First-principles data

Task: estimate the B2GP-PLYP-D3(BJ)//ωB97X-D3(BJ) result for gaseous MnCp(CO)2(NH3)⁺ (doublet, cation of: amminedicarbonyl(cyclopentadienyl)manganese).
Answer: E$_{el}$(sextet) − E$_{el}$(doublet) 0.69 eV

Task: estimate the ωB97M-V/C-PCM//B3LYP-D4 result for the aqueous cleavage of the Si-Si bond of SiF3-SiH2OH (a cluster model of silicon) by HF2⁻ (3 further explicit waters, etchant at 1 mol/L, associative path) (remark: this method missed its lab check).
Answer: relative Gibbs energy of the pre-reactive complex (25 °C, separated reactants as zero) 1.7 kJ/mol, ΔG$_{TS1}$ relative to the sum of the isolated reactants (Si–F bond making, T = 25 °C) 8.4 kJ/mol, Gibbs free energy at 25 °C of adduct intermediate Int1 referenced to the infinitely separated reactants -26.7 kJ/mol, Gibbs free energy of TS2 (Si–F bond formation with H transfer) relative to the separated reactants at 25 °C -1.5 kJ/mol, Gibbs free energy of the second intermediate (adduct) relative to the separated reactants at 25 °C -9.4 kJ/mol and ΔG$_{TS3}$ relative to the separated reactants, Si-Si cleavage, 25 °C 24.6 kJ/mol

Task: estimate the HSE06 on r²SCAN geometries result for a Ga atom (bonded to 4 O at 1.82 to 1.91 Å) (the lower in coupling of 2 such) in amorphous gallium zinc oxide with an atomic Ga:Zn ratio of 1:1 (undefected host, quenched structure no. 3) (remark: such values missed their lab check; a learned potential made the glass).
Answer: NQCC C_Q for Ga-71 16.9 MHz

Q: What does DFT-r2SCAN give for a H–N defect pair (H$_{i}$–N$_{O}$) in beta-gallia (O site in a shell of 3 Ga, mean radius 1.87 Å, charge states +1 and 0 with net moments of 1 μB and 0 μB respectively, the 0 state being metastable) (remark: one charge is never the lowest (negative U); such values missed their lab check)?
A: The lattice relaxation energy in charge state +1, starting from the relaxed structure of charge state 0 is 1.01 eV, the Huang–Rhys factor on the q = +1 potential energy surface, starting from the q = 0 structure is 22, the effective phonon energy at charge +1, +1/0 configuration coordinate is 40 meV, the lattice relaxation energy in charge state 0, starting from the relaxed structure of charge state +1 is 1.03 eV, the Huang–Rhys factor on the q = 0 potential energy surface, starting from the q = +1 structure is 21 and the effective phonon energy at charge 0, +1/0 configuration coordinate is 42 meV.

Q: What does r²SCAN+rVV10 give for the etch step *Zn + *OH + HF(g) + HF(g) → *Zn-F + HF(g) + H2O(g) (HF turning OH into H2O, with a second HF as the proton's relay) on hydroxylated wurtzite ZnO(10-10), with 3.0 terminal OH, 3.0 bridging OH and 3.0 H2O per nm² (A$_{cell}$ = 1.34 nm²)?
A: The change in outward dipole moment per cell after the reaction step and removal of any gaseous product, relative to the surface before the step is -0.22 e Å.

Task: estimate the r²SCAN on rescaled PBEsol geometries result for a free-standing (110) slab, 1.84 nm thick, of cobalt metal (Co) [#225] (15-atomic-layer-thick film) (remark: a lower magnetic state may have been missed).
Answer: largest atomic moment, m$_{max}$ 2.00 μ_B, minimum local magnetic moment (negative if antiparallel to the largest) 1.84 μ_B and sum of local magnetic moments per 15-atom cell 28.43 μ_B

Task: estimate the BEEF-vdW on rev-vdW-DF2 geometries result for an ordered monolayer of the carboxylic acid C11H5F17O2 (R-COOH → RCOO* + H*, R = 1H,1H,2H,2H-perfluorodecyl, H* on a surface anion) on α-Al$_{2}$O$_{3}$ (surface orientation (1-102), no adsorbates) (grafting density 2.05 molecules/nm², 1 per simulation cell) (remark: not checked against measurements).
Answer: grafting energy per molecule from the vapour onto the ungrafted surface (favourable when negative) -3.30 eV

Q: What does DD-PBE0 on HSE06 geometries give for an O–C defect pair (O$_{C}$–C$_{Si}$) in 4H-carborundum (4H polytype, charge +1, spin 1/2, on the hexagonal site of C and the quasi-cubic site of Si, about Cs symmetry, nucleus: Si with 4 C at 1.87 to 1.91 Å, 2.67 Å from the atom with the most spin, mean of 2 alike)?
A: The net spin within the atom's Voronoi cell is 0.039 electrons.

Task: estimate the r²SCAN + T-matrix result for As at an interstitial site (As$_{i}$) in rock-salt magnesia (charge state +3) (remark: not checked against measurements; the defect's scattering is probably a little low; a charged defect's resonance can depend on the cell's size).
Answer: f$_{res}$,min from the phonon scattering phase shifts, sharp or broad resonance 4.3 THz

Q: What does DFT-HSE06 give for Ru at an interstitial site (Ru$_{i}$) in luzonite Ga$_{3}$AlAs$_{4}$ (chemically ordered alloy) (remark: a lower state may be missing; this method missed its lab check on levels)?
A: The emission FWHM at 300 K for electron capture in charge state +1 is 0.24 eV.

Q: What does PBE0-D3(BJ)/SMD//B3LYP-D4 give for the aqueous oxidation of the Ge-Ge bond of GeH3-GeH3 (a cluster model of germanium) by H2O2 with NH3 (3 further explicit waters, etchant at 1 mol/L, its parts already together, one-step oxidation) (remark: this method missed its lab check)?
A: The relative Gibbs energy of the pre-reactive complex (25 °C, separated reactants as zero) is 24.6 kJ/mol, the Gibbs energy barrier ΔG‡ from separated reactants, Ge-Ge and O-O rupture with 2 Ge-O bonds formed, 25 °C is 133.5 kJ/mol and the Gibbs free energy change from the separated reactants to the product complex at 25 °C is -305.6 kJ/mol.

Task: estimate the r²SCAN+rVV10//rev-vdW-DF2 result for CH$_{3}$CHCHC_ads → CH$_{2}$CHCHC_ads + H_ads on aluminum-terminated Ni$_{2}$Al$_{3}$(10-11) (remark: the same calculation in rev-vdW-DF2 missed its lab check).
Answer: activation energy from the adsorbed reactant 1.13 eV

Q: What does DFT-r2SCAN give for the recoil ejection of GaCl from the surface of amorphous InGaZnO$_{4}$ slab, bare before 7.7 HCl per nm² were added (kick along the outward normal to the group GaCl as a whole with ligands that it shared with its neighbours, which has 3 Ga-O, 1 Ga-Cl and 1 Cl-Zn bonds to the surface and whose Ga lies 4.11 Å below the highest atom, 1.16 nm² cell at 0 K) (remark: a learned potential made the glass)?
A: The mean Bader charge ⟨q_Cl⟩ of its bonding partners before the recoil is -0.61 e, the mean Bader charge ⟨q_O⟩ of its bonding partners before the recoil is -1.28 e and the mean Bader charge ⟨q_Zn⟩ of its bonding partners before the recoil is 1.32 e.

Q: What does HSE06 on r²SCAN geometries give for a Ga atom (bonded to 4 O; to 5 O without the defect; 3.33 Å from the defect) at interstitial H (charge -1; as a hydroxyl; nearest metals Zn at 2.5 Å, Zn at 2.6 Å, Zn at 2.7 Å, Zn at 2.8 Å and Zn at 2.9 Å) in amorphous Ga-Zn oxide (Ga:Zn = 1:5) (remark: such values missed their lab check; a learned potential made the glass; metals trap two of the electrons, and in HSE06 such forms are almost never as stable as charge +1; includes a lasting rearrangement of the glass)?
A: The NQCC C_Q for Ga-71 is 20.4 MHz.

Task: estimate the r²SCAN+rVV10 result for rutile-type TiO$_{2}$ with 1 Pb and 2 Ta substituted on the Ti sublattice per 16-formula-unit cell (minimum-energy configuration among those examined, no residual stress, sp. gr. P1, rutile parent-cell axes (a ≤ b)) (remark: not checked against measurements; the rutile cell can't hold a distortion that may lower it).
Answer: lattice constant a 4.651 angstrom, cell parameter along the b axis 4.656 angstrom, lattice parameter c 3.020 angstrom, cell volume per formula unit 32.70 Å^3 and maximum deviation of the cell angles from 90° 1.0 deg

Q: What does LAK on r²SCAN geometries give for an O atom (neighbours Zn at 1.94 Å (which has 4 O), In at 2.05 Å (3 O), In at 2.14 Å (5 O); 4.84 Å from the defect) at an O vacancy holding one H (charge 0; as H on metal; the missing O was bonded to 2 In and 2 Zn; nearest metals Zn at 1.8 Å, Zn at 2.1 Å, In at 2.5 Å, In at 2.8 Å and In at 3.1 Å) in amorphous In-Zn oxide (In:Zn = 2:1) (remark: a learned potential made the glass; it may ionize in a larger cell; this form is never the stable one in HSE06)?
A: The N$_{s}$↑ − N$_{s}$↓ in the atom's PAW sphere is 0.007 electrons and the on-site p spin magnetisation within the PAW radius is 0.062 electrons.

Task: estimate the RPBE//rev-vdW-DF2 result for the reaction Co(iPr-dad)2* → Co(iPr-dad)* + iPr-dad* on Si-terminated CoSi2(111) precovered with 5.4 Cl per nm² (1.49 nm² cell, iPr-dad: 1,4-diisopropyl-1,4-diazabutadiene) (remark: DFT didn't follow the whole path; it binds differently on the clean surface).
Answer: change in transition-state energy from the clean surface, with both energies relative to the gas 1.09 eV

Task: estimate the LAK on r²SCAN geometries result for heavily doped ZnSe (F-43m) with 1.56% substitution of Se by P ([P] = 3.4×10²⁰ cm⁻³) (periodic charge-neutral doping, pristine r2SCAN lattice constants, SOC not included) (remark: the same calculation in HSE06 missed its lab check).
Answer: theoretical doping-induced change in the separation of the host-like conduction and valence band edges -0.060 eV

Task: estimate the r²SCAN-D4//ωB97X-D3(BJ) result for the gas-phase dissociative ionization e⁻ + Y(NH2)(OiPr)2 → Y(OiPr)2 + NH2⁺ + 2 e⁻ (remark: not checked against measurements).
Answer: thermodynamic energy threshold E$_{thr}$ at 0 K 14.89 eV

Q: What does r²SCAN+rVV10 give for F adsorbed on clean GaAs(110), coverage 5.9 nm⁻² (1.35 nm² slab cell) (remark: a rebuilt layer, which a real surface needn't reach; this method missed its lab check on level shifts)?
A: The vacuum level shift relative to the unmodified surface, referenced to the electrostatic potential deep in the slab is 1.62 eV.

Task: estimate the r²SCAN+rVV10 on rev-vdW-DF2 geometries result for an ordered monolayer of the carboxylic acid C3H6O2 (R-COOH → RCOO* + H*, R = ethyl, H* on a surface anion) on pristine (110) surface of rutile SnO$_{2}$ (grafting density 3.11 molecules/nm², 2 per simulation cell) (remark: not checked against measurements; sensitive to the slab's thickness).
Answer: grafting energy per molecule from the vapour onto the ungrafted surface (favourable when negative) -2.76 eV

Q: What does ωB97X-D3(BJ) give for the first-order saddle point on the gas-phase ligand-exchange pathway from RhCl(PF3)2 + SiH(CH3)3 to RhH(PF3)2 + SiCl(CH3)3 (singlet path, step 2 of 2)?
A: The absolute frequency of the imaginary mode is 103 1/cm, the length of the additional Rh-Si bond between the two reactants is 2.69 angstrom, the Mayer bond index of the additional Rh–Si bond joining the two reactants is 0.36, the length of the additional P-H bond between the two reactants is 2.31 angstrom, the Mayer bond index of the additional P–H bond joining the two reactants is 0.14 and the overall charge on the first reactant's atoms by Hirshfeld (stockholder) partitioning is -0.04 e.

Task: estimate the DD-PBE0 on HSE06 geometries result for a Sc–La defect pair (Sc$_{Hf}$–La$_{Hf}$) in m-hafnium dioxide (charge -1, spin 1/2, about C1 symmetry, nucleus: O with 3 Hf at 2.04 to 2.13 Å, 4.88 Å from the atom with the most spin) (remark: this charge is never the stable one).
Answer: a$_{iso}$(¹⁷O) -3.11 MHz, ¹⁷O dipolar hyperfine coupling T (A∥ = a$_{iso}$ + 2T) -2.92 MHz, ¹⁷O quadrupolar coupling constant C$_{Q}$ 0.70 MHz and net spin within the atom's Voronoi cell 0.016 electrons

Q: What does DFT-r2SCAN give for Ge-site vanadium in rutile germanium oxide (charge state +1)?
A: The average Bader charge of 6 O atoms 1.9 Å from the defect center is -1.17 e, the average Bader charge of 2 Ge atoms 2.9 Å from the defect center is 2.58 e and the average Bader charge of 7 O atoms 3.4 Å from the defect center is -1.29 e.

Q: What does HSE06+D3(BJ)//r²SCAN+rVV10 give for a single Au atom adsorbed on Si(111) with a monolayer of F (one atop each top-layer Si atom) (remark: the same calculation in r2SCAN+rVV10 missed its lab check on metal adatoms; the adatom is metastable, as it's lower once it enters or rearranges the surface; the program warned about an electronic state; may depend on the cell and k-mesh; an idealized termination)?
A: The adatom binding energy relative to the free atom (negative = bound) is -0.639 eV.

Q: What does LAK on r²SCAN geometries give for a Zn atom (neighbours O at 1.97, 1.98, 2.07, 2.23 and 2.29 Å; nearest metal Zn at 2.88 Å; 2.5 Å from the defect) at interstitial H (charge +1; as a hydroxyl; nearest metals Zn at 2.3 Å, Zn at 2.4 Å, Zn at 2.5 Å, Ga at 2.8 Å and Zn at 2.8 Å) in amorphous indium gallium zinc oxide with an atomic ratio of In:Ga:Zn = 1:3:6 (remark: such values missed their lab check; a learned potential made the glass)?
A: The ⁶⁷Zn quadrupole coupling constant (C_Q) is -26.3 MHz and the electric field gradient asymmetry parameter is 0.18.

Q: What does DFT-r2SCAN give for tungsten at the Σ9 (114)[1-10] symmetric tilt grain boundary in fcc iridium (solute on the most highly compressed Ir site, 1.25 nm² of boundary per solute atom) (remark: this method missed its lab check)?
A: The E$_{seg}$ relative to a substitutional site in bulk Ir (negative if bound) is 0.20 eV.

Task: estimate the RPBE-D3(0) on r²SCAN+rVV10 geometries result for a single H$_{2}$S molecule on a suspended h-BN monolayer with a two-ring decavacancy whose 8 edge atoms are each saturated by a single H (relaxed defect with distinct sides, one designated upper) (remark: r2SCAN+rVV10 missed its lab check on the few such cases measured; partly strain, at r2SCAN+rVV10's lattice constant; only a gas that has settled in a well meets a barrier).
Answer: energy of the penetration transition state with respect to the free gas -0.010 eV

Q: What does RPBE on r²SCAN geometries give for substitutional Ni (Ni$_{Hf}$) in hafnium metal (Hf) [#194] (remark: not checked against measurements)?
A: The E$_{sol}$(Ni) vs. bulk Ni is 0.45 eV.

Q: What does r²SCAN-D4//ωB97X-D3(BJ) give for the reactant complex (RC) for InCl$_{3}$ + HN(CH$_{3}$)$_{2}$ → In(N(CH$_{3}$)$_{2}$)Cl$_{2}$ + HCl (protolysis, gas phase) (multiplicity: singlet) (remark: not checked against measurements)?
A: The enthalpy at 298 K with respect to the infinitely separated reactants is -143.9 kJ/mol.

Q: What does HSE06+D3(BJ)//r²SCAN+rVV10 give for a single Bi adatom on β-Si3N4(10-10) with 4.5 NH2 and 4.5 NH per nm² (unreacted on the surface) (remark: the same calculation in r2SCAN+rVV10 missed its lab check)?
A: The binding energy relative to the free atom (positive = bound) is 0.50 eV.

Task: estimate the r²SCAN with half a core hole result for an O atom (neighbours Ga at 1.89 Å (which has 4 O), Ga at 1.89 Å (4 O), Ga at 1.91 Å (5 O)) in amorphous indium gallium oxide with an atomic In:Ga ratio of 1:5 (melt-quench model no. 1, without defects, 1 eV smearing, energy calibration from the experimental ZnO peak position) (remark: not checked against measurements; a learned potential made the glass).
Answer: oxygen K-edge photoabsorption cross section at peak 1 of 4 1.02 Mb, σ$_{abs}$ at O K-edge peak 2 of 4 1.21 Mb, photoabsorption cross-section σ at the 3rd of 4 O K-edge peaks 1.09 Mb and photoabsorption cross-section σ at O K-edge peak 4 of 4 0.50 Mb